DFT results

an oxygen vacancy close to the interface between amorphous Al₂O₃ and (2̄01) β-Ga₂O₃ (1.4 Å into the amorphous Al2O3 from interface 1, total charge +1, reaction: H in the O vacancy → the vacancy + H on a nearby anion) was studied in DFT (r2SCAN) (remark: one path at one site in one model; the products have a lower arrangement; only H's modes are counted; not checked against measurements), where its forward-barrier shift from zero-point motion with hydrogen equals -0.054 eV, its ZPE correction to E_a,fwd with D in place of H equals -0.038 eV, its ZPVE correction to the reverse reaction barrier with H equals -0.184 eV, its ZPE correction to the reverse activation energy (D) equals -0.130 eV, its ZPE correction to the reaction energy (H) equals 0.129 eV and its change in reaction energy due to zero-point energy, deuterated equals 0.092 eV.

Interstitial As (Asᵢ) in hafnon (hafnium silicate) (lowest-energy structure on the migration pathway) was studied in DFT-PBEsol (remark: a rival form or path lies close; not checked against measurements), where its lowest principal elastic dipole moment at charge -1 and E_F = E_v (positive sign: defect expands the lattice) equals 8.8 eV, its second-largest principal value of the elastic dipole tensor P_ij at q = -1 with the Fermi level at the valence band edge (positive sign for expansion) equals 23.3 eV and its most positive principal value of the elastic dipole tensor for charge state -1, Fermi level pinned at the VBM (positive for an expansive defect) equals 38.7 eV.

The pure-edge Lomer dislocation with b = a/2⟨110⟩ in ZnS (zinc sulfide) (#216) (1/2⟨110⟩(001) slip system, line along ⟨110⟩, most stable core structure found, dipole array with a core–core distance of 19 Å) was studied in DFT (r2SCAN) (remark: the same calculation in HSE06 missed its lab check; the crystal between the cell's cores is strongly sheared), where its energy of the highest occupied state above the bulk valence band maximum, taken over both cores, for a bulk band gap of 2.71 eV equals 1.12 eV and its LUMO energy above the bulk valence-band edge, both cores considered, with a bulk bandgap of 2.71 eV equals 2.13 eV.

Within optB88-vdW//rev-vdW-DF2, CCC adsorbed on Rh(211) (remark: the same calculation in rev-vdW-DF2 missed its lab check) is found to have a formation energy relative to CH₄(g) and H₂(g) of 4.52 eV.

A C atom (in C6H10; bonded to 2 C, and to Si of the surface; one of 2 alike) of reacted 3-hexyne (inserted into a surface Si-Si bond) on OH- and H-passivated Si(100)-2×1 (one of each per dimer, OH lining one side of the row and H the other) (θ = 0.85 nm⁻²) was studied in PBEsol ΔSCF on r2SCAN+rVV10 geometries (remark: not checked against measurements; other products may be lower), where its core-level C 1s binding-energy shift (relative to C bonded to 2 C in gaseous hexyne) equals -1.65 eV.

Within unimolecular rate theory on ωB97M-V//PBE0-D3(BJ), gaseous Pt(PF3)4 (10 Pa in a N₂ background of 100 Pa) (remark: this method missed its lab check on main-group rates) is found to have an upper bound on the total one-step unimolecular decomposition rate constant, as log10(k/s⁻¹), at 100 °C of 4.9, an upper bound on the total one-step unimolecular decomposition rate constant, as log10(k/s⁻¹), at 200 °C of 6.3, an upper bound on the total one-step unimolecular decomposition rate constant, as log10(k/s⁻¹), at 300 °C of 6.7 and an upper bound on the total one-step unimolecular decomposition rate constant, as log10(k/s⁻¹), at 400 °C of 6.8.

The reaction Ru(tmm)(CO)3 → Ru(tmm)(CO)2* + CO (Ru(tmm)(CO)3 = tricarbonyl(trimethylenemethane)ruthenium) at a full inhibitor layer of acetylacetone (enol) (bound by Hacac + OH* → C5H7O2* + H2O; 3.6 per nm²) on amorphous Al₂O₃ with 7.2 OH/nm² (1.11 nm² supercell) was studied in HSE06-D3(BJ)//r2SCAN+rVV10 (remark: not checked against measurements; a higher saddle may lie on the way; a surface atom is drawn up, over an unknown barrier; an unconfirmed saddle; one patch of a glass that a learned potential made; the slab has a lower form), where its transition-state level, with the zero of energy at the separated reactants equals 2.36 eV, its surface reaction barrier starting from the adsorbed state equals 2.94 eV and its ΔE‡ shift of the TS level by the inhibitor (inhibited − uninhibited, best site on each) equals 1.61 eV.

The reaction [C11H19O2]* + HfCl4 → Cl* + [C11H19O2]HfCl3 at a full inhibitor layer of 2,2,6,6-tetramethyl-3,5-heptanedione (enol) (bound by Hthd + OH* → C11H19O2* + H2O; 1.4 per nm²) on amorphous SiO₂ with 4.1 OH/nm² (1.45 nm² supercell) was studied in optB88-vdW//r2SCAN+rVV10 (remark: not checked against measurements; one patch of a glass that a learned potential made; the reference layer relaxed to a lower form; the slab has a lower form), where its reaction energy to the adsorbed products, relative to the separated reactants equals -0.31 eV and its net reaction energy with reactants and products at infinite separation equals 0.24 eV.

Within harmonic transition-state theory on r2SCAN+rVV10//rev-vdW-DF2, the formation of Al(N(CH₃)₂)3Cl* and TaCl₄* from Al(N(CH₃)₂)3* and TaCl₅* on the Al termination of Al₃Ta(110) (remark: the same calculation in rev-vdW-DF2 missed its lab check on barriers) is found to have a base-10 logarithm of the per-site forward rate constant in s⁻¹ at 200 °C and unit coverages of -0.9, a base-10 logarithm of the per-site forward rate constant in s⁻¹ at 300 °C and unit coverages of 1.6 and a base-10 logarithm of the per-site forward rate constant in s⁻¹ at 400 °C and unit coverages of 3.3.

Interstitial Ir (Irᵢ) in beta-silicon nitride (net spin moment: 0 μB for charge +3, 1 μB for charge +2) was studied in DD-r2SCAN + one-dimensional multiphonon theory with HSE06 coupling (remark: the carrier changes its orbital on the way; the repulsion is overstated; such values missed their lab check badly, and real capture can be far faster), where its direct non-radiative multiphonon capture cross-section for holes at 300 K, defect initially in charge state +2 equals 1.1e-23 cm².

dissociative electron attachment to gas-phase AlH(NCO) producing AlH⁻ and NCO was studied in PBE0-D3(BJ)//ωB97X-D3(BJ) (remark: not checked against measurements), where its minimum energy thermochemically required for the reaction at 0 K equals 3.59 eV.

Within r2SCAN+rVV10, a single Nb adatom on free-standing monolayer h-BN with an H-terminated six-atom ring vacancy (6 rim atoms, one H each) (at the relaxed adatom position) is found to have a QTAIM charge of Nb of 0.78 e, an atomic moment of niobium by Hirshfeld analysis of 2.49 μB, a total magnetic moment of 3 μB, a r_min(Nb–H) of 1.89 Å, a r_min(Nb–N) of 2.27 Å and a r_min(Nb–B) of 2.38 Å.

the gas-phase reaction MoMeF5 → MoF5 + Me was studied in a collision-limit estimate on ωB97M-V//PBE0-D3(BJ) (remark: not checked against measurements), where its log10(k∞,max/s⁻¹) at 200 °C equals 8.1, its log10(k∞,max/s⁻¹) at 300 °C equals 10.0 and its log10(k∞,max/s⁻¹) at 400 °C equals 11.3.

Within DFT (r2SCAN), an O atom (bonded to 3 Ga; 3.33 Å from the defect) at an O vacancy (charge +2; the missing O was bonded to 3 Ga; nearest metals Ga at 2.1 Å, Ga at 2.4 Å, Ga at 3.0 Å, Ga at 3.2 Å and Ga at 3.5 Å) in a-Ga₂O₃ (remark: not checked against measurements; a learned potential made the glass; the structure isn't a minimum in HSE06; includes a lasting rearrangement of the glass; without the cell's charged background, about 0.2 eV higher per unit of positive charge; with the core hole its sign may differ) is found to have an initial-state oxygen 1s core-electron binding energy minus its mean value in the film without defects of 0.19 eV and an O 1s BE shift (initial state only, same atom, defective minus pristine) of -0.02 eV.

the second transition state in the aqueous cleavage of the Si-O bond of Si(OH)-O at a bridgehead of the cage Si(OSiH2O)3SiH (a cluster model of SiO2) by acid hydrolysis with H3O⁺ (3 further explicit waters, etchant at 1 mol/L, associative path; at this point: H transfer) was studied in ωB97M-V/SMD//B3LYP-D4, where its Si-O Wiberg bond order (bond to the leaving group) equals 0.43, its net atomic charge of the silicon centre from intrinsic atomic orbitals equals 1.89 e and its intrinsic atomic orbital (IAO) charge of the departing oxygen equals -0.89 e.

The reaction GeCl2(g) → GeCl2* (addition to dangling bonds; the Ge atom bridges the two sites) at the two atoms of one dimer (bare Ge and bare Ge) on adsorbate-free Ge(001)-(2×1) (2.56 nm² surface cell) was studied in rev-vdW-DF2//r2SCAN+rVV10 (remark: not checked against measurements; one of the step's bonds has already formed), where its adsorption energy of the reactant before it reacts (negative values mean binding) equals -0.80 eV.

Within hybrid DFT (HSE06), a Ru-for-Ta substitution (RuTa) in ferroelectric lithium tantalate (remark: a further charge may be stable) is found to have a maximum stable charge state, q_max of 3 e and a lowest stable charge state q of -3 e.

gaseous MoO2Br2 was studied in PBE0-D3(BJ), where its central Mo to ligand Br bond distance equals 2.391 Å, its central Mo to ligand O bond distance equals 1.661 Å, its net atomic charge of the central Mo (IAO analysis) equals 1.49 e and its Bader charge on the central Mo equals 2.37 e.

a Si dangling bond (backed by three Si) near the interface of SiO2 on Si(001) (0.7 Å into the Si from interface 2, total charge +1, reaction: Si-H + H in a bond of the channel → bare Si + H2) was studied in r2SCAN + transition-state theory with a kT/h prefactor (remark: one path at one site in one model; the reactants have a lower arrangement; the same calculation in HSE06 missed its lab check), where its common logarithm of the forward rate coefficient in s⁻¹, with zero-point correction, at 125 °C equals 5.9 and its common logarithm of the forward rate coefficient in s⁻¹, with zero-point correction, at 400 °C equals 9.0.

A C atom (bonded to 3 H and C) of gaseous acetaldehyde (MeCHO) (isolated molecule) was studied in r2SCAN+rVV10, where its d(C–H) equals 1.09 Å and its carbon–carbon bond length equals 1.50 Å.

An O atom (neighbours In at 2.12 Å (which has 5 O), In at 2.20 Å (5 O), In at 2.20 Å (6 O), In at 2.22 Å (6 O); 3.11 Å from the defect) at an O vacancy (charge +1; the missing O was bonded to 4 In; nearest metals In at 2.2 Å, In at 2.3 Å, In at 2.5 Å, In at 2.7 Å and Ga at 3.3 Å) in amorphous oxide with a metal composition of In:Ga:Zn = 4:1:1 was studied in DFT (r2SCAN) (remark: a learned potential made the glass; it may ionize in a larger cell; this form is never the stable one in HSE06), where its spin-up minus spin-down s-electron count in the atomic PAW sphere equals 0.008 electrons and its p-electron spin moment of the atom within its PAW sphere equals 0.048 electrons.

AlBr₂Cl* -> AlBr₂* + Cl* on γ-TiAl(110) with Al termination was studied in harmonic transition-state theory on optB88-vdW//rev-vdW-DF2 (remark: the same calculation in rev-vdW-DF2 missed its lab check on barriers), where its log10 k_fwd (s⁻¹) at 200 °C equals 11.0, its log10 k_fwd (s⁻¹) at 300 °C equals 11.3, its log10 k_fwd (s⁻¹) at 400 °C equals 11.5, its log10 of the backward rate constant in site⁻¹ s⁻¹ at 300 °C and unit coverages equals 11.9 and its log10 of the reactive sticking probability at 300 °C equals 0.0.

Co migration by the vacancy mechanism in W (Im-3m) (path: the lowest for long-range travel, on W's site, paired with a vacancy of W) was studied in RPBE (remark: the same calculation in PBEsol missed its lab check), where its lowest eigenvalue of the saddle-point elastic dipole tensor relative to the orientation-averaged ground state (positive for lattice expansion) equals -5.2 eV, its intermediate principal value of the saddle-point elastic dipole tensor relative to the orientation-averaged ground state (positive = expansive) equals 2.1 eV and its max. principal value of the migration dipole tensor, transition state minus orientational average of the ground state (> 0 for expansion) equals 2.5 eV.

the aqueous cleavage of the Zn-O bond of Zn(OH)(H2O)2-OZn(OH)(H2O)2 (a cluster model of an oxide of In, Ga, Zn or Sn, such as IGZO or ITO) by water (helped by NH3) (3 further explicit waters, etchant at 1 mol/L, hydrolysis) was studied in ωB97M-V/SMD//B3LYP-D4 (remark: this method missed its lab check; the metal has fewer neighbors than in many solids, so may react far more easily than its film; the metal may hold too few waters; ωB97M-V's barriers on metals are below measured ones; forms with a further bridge, which can be much lower, were left out), where its ΔG‡(25 °C, largest rise from reactants or any earlier minimum, incl. off-path) equals 64.0 kJ/mol and its per-bond log10 TST rate (rate in s⁻¹) for 1 M etchant at T = 25 °C equals 1.6.

Interstitial Si in BN (F-43m) (with the pure elements as reservoirs) was studied in rev-vdW-DF2 with HSE06 band edges (remark: a lower state may be missing; the guest may have taken a host atom's site; not checked against measurements), where its formation energy ΔE_f with the Fermi level at the center of the bandgap equals 13.29 eV and its ground-state defect charge for E_F − E_V = E_g/2 equals 0.00 e.

HfO₂, tetragonal, S.G. P42/nmc, 6.25% of cation sites occupied by Si (in-plane lattice fixed to the polar phase's (111) plane at +3% biaxial strain, most stable orientation of this phase, one Hf₃₀Si₂O₆₄ special quasirandom structure) was studied in r2SCAN+rVV10 (remark: not checked against measurements; the tetragonal cell is distorted, and is tetragonal only on average), where its pseudocubic short-axis length equals 5.043 Å, its second-longest pseudocubic lattice parameter equals 5.136 Å and its largest pseudocubic lattice parameter equals 5.215 Å.

Within ωB97M-V//ωB97X-D3(BJ), formation of the SiH₂⁻ product ion from gas-phase SiH₂(CO)⁻ by CO loss (remark: not checked against measurements) is found to have a dissociation energy D_0 of 0.47 eV.

Within r2SCAN+rVV10, the reaction Si-O + H2O → Si-OH + H-O of one molecule with one Si-O bond in Y₂Si₂O₇ (amorphous) (single site picked for low TS energy, d(Si–O) = 1.62 Å, attacked Si coordination 4 O, leaving O coordination 1 Si + 2 Y, angles to the bond at that O = 94°, 126°) (remark: a learned potential made the glass; the attacked bond doesn't fully break) is found to have a computed E_g(Γ) at the transition state of 4.57 eV and a computed supercell band gap at Γ in the product state of 4.60 eV.

F_i defect in amorphous In-Ga oxide, cation ratio In:Ga = 3:1 (fluoride site at q = -1, bond lengths F–Ga 2.06 Å and F–In 2.15 Å, E_F at the CBM, referenced to ½F₂) was studied in DFT (r2SCAN) (remark: a learned potential made the glass; not checked against measurements; one site in one model), where its defect formation energy, q = -1 equals -2.58 eV.

AlMe3 adsorbed on GaN(0001), with three Cl for every four top Ga atoms (adsorbed as the whole molecule, 0.95 per square nanometre) was studied in r2SCAN+rVV10 (remark: not checked against measurements; the slab has an unscreened polarization field; counts from the monomer, though the vapour can be largely dimers; at best metastable, as a reacted form is lower in r2SCAN+rVV10; a bond of the surface opens), where its E_slab+ads − E_slab − E_ads,free equals -0.94 eV.

Within DFT-PBEsol, a Ni-for-Mo substitution (NiMo) in MoSi₂ (molybdenum disilicide) (#139) (remark: not checked against measurements) is found to have a formation energy relative to the most stable Ni site in the extreme Mo-rich limit, where a native defect has zero formation energy of 4.23 eV, a formation energy relative to the most stable Ni site in the extreme Si-rich limit, where a native defect has zero formation energy of 0.00 eV and an E_f − E_f,min for Ni sites at mid-range chemical potentials of 0.00 eV.

a free-standing (111) slab of polar orthorhombic (Pca21) HfO₂ with 5 cation layers (polar axis: c, surface substitution: O by NH, 2 per face, cell area: 45 Å²) was studied in r2SCAN+rVV10 (remark: not checked against measurements), where its energy of the parent bulk crystal relative to the bulk monoclinic (P21/c) phase equals 44.8 meV per cation.